Calculated properties

Zr4SeS (C2/m)
functional: PET-OMAD-S (machine-learned potential)
V/N: 20.4 A^3/atom

tetragonal Mg2Zn4GeO8 (I4/mmm)
functional: DFT (PBEsol)
V/N: 10.2 A^3/atom

rhombohedral Sn2LaBi3Pb2O12 (R3)
functional: MACE-MPA-0+D3(BJ) (machine-learned potential)
V/N: 16.1 A^3/atom

monoclinic InGaAl2P2As2 (Cm)
functional: DFT (PBEsol)
V/N: 22.7 A^3/atom

RuNi2Cu2Al5 (Amm2)
functional: HSE12s
V/N: 12.5 A^3/atom

NbRhPt3 (Cmcm)
functional: DFT (r2SCAN)
V/N: 15.3 A^3/atom

ScTiCo4Ga6 (Amm2)
functional: DFT (PBEsol)
V/N: 13.9 A^3/atom

K3Na2I5 (Immm)
functional: hybrid DFT (HSE06)
V/N: 41.0 A^3/atom